Calculated properties

compound & symmetry & functional & remark & energy of mixing ΔE$_{mix}$ (reference states: LiCl and NaCl, both in space group Fm$\bar{3}$m) [meV per atom] \\
\hline
Na3LiCl4 & Pm-3m & PET-OMat-S (machine-learned potential) & doubtful: the cell and its end members may not have kept one structure & 25.20 \\